Compound & Space group & Case & measured & Theory & Remark & Result \\
\hline
ε-Ag3Sn & Pmmn & (100) surface, 7.3 Å film & - & PBE & - & surface energy 0.58 J/m2 \\
C40 vanadium disilicide(0001) surface & - & thickness t = 10.5 Å & VSi2 (P6222): work function = 3.2 eV (298 K) & BLYP & - & work function 3.56 eV \\
MnSnGe(1 0 0) surface & P4/nmm & thickness t = 4.3 Å & - & WC & not the ground state; doubtful: it includes the strain energy of another functional's geometry & surface energy 0.99 J/m2 \\
hexagonal sodium phosphide & P6$_{3}$/mmc & - & formation enthalpy = -32 kcal/mol (Na3As type) & PBE+D3(BJ) & doubtful: it includes the strain energy of another functional's geometry & energy of formation -0.38 eV/atom \\
Sr$_{2}$ZrRuO$_{6}$ & I4/m & F$_{O}$ (4-fold site), x_F = 16.7% & - & r²SCAN & - & density of states within about 0.4 eV of the Fermi level 0.228 states/eV per atom; spin polarisation near the Fermi level -66.65 %; net spin moment of the cell 1 μB; largest spin moment on one atom 0.791 μB \\
Sn$_{2}$SSe$_{3}$ & C2/m & - & - & PBE+D3(BJ) & - & hole mass (harmonic mean over directions) 0.606 m_e \\
CdAs(0 0 1) surface & Pbca & thickness t = 4.1 Å & - & PBE & - & ionization energy 4.56 eV \\
Ba$_{5}$SrGaBiO$_{2}$ & Pmm2 & - & - & SevenNet-l3i5 (machine-learned potential) & doubtful: the cell and its end members may not have kept one structure & energy of mixing from Ba6GaBiO2 and Sr6GaBiO2 in the P4/mmm structure 7.631 meV/atom \\
BeBrCl & Ima2 & - & - & rev-vdW-DF2 & - & energy of formation -1.41 eV/atom \\
tantalum metal (Ta) & Im$\bar{3}$m & (1 1 0) surface, thickness t = 11.6 Å & work function = 4.75 eV (single crystal, (110) face, thermionic emission) & PBE & - & work function 4.76 eV \\
FeB-type LaSi & Pnma & (001) surface, 8.9 Å film & - & PBE+D3(BJ) & doubtful: it includes the strain energy of another functional's geometry & surface energy 1.46 J/m2 \\
ferrite (iron) & - & (1 1 1) surface, thickness t = 4.9 Å & Fe (Im-3m): mean surface energy = 2.1 J/m² (generally measured just below the melting point) & LDA & doubtful: it includes the strain energy of another functional's geometry & surface energy 3.64 J/m2 \\
TaNbW2Se8 & Pmm2 & - & - & GFN1-xTB (tight binding) & - & density of states within about 0.4 eV of the Fermi level 0.476 states/eV per atom \\
Al2AsSb & P3m1 & Sn substituting for As, 1 in 9 & - & PBEsol & - & lattice constant a 4.193 Å; lattice constant c 6.923 Å; mean distance from the doped site to its 4 nearest neighbours 2.620 Å; change in volume per atom 1.287 % \\
HfZr$_{3}$C$_{3}$N & R3m & W$_{Hf}$, substitution level 1/4 & - & r²SCAN & doubtful: it includes the strain energy of another functional's geometry & substitution energy 3.51 eV \\
Zr$_{2}$VN$_{3}$(10$\bar{1}$0) surface & P$\bar{3}$m1 & thickness t = 10.9 Å & - & PBEsol & doubtful & density of states within about 0.2 eV of the Fermi level 0.466 states/eV per atom \\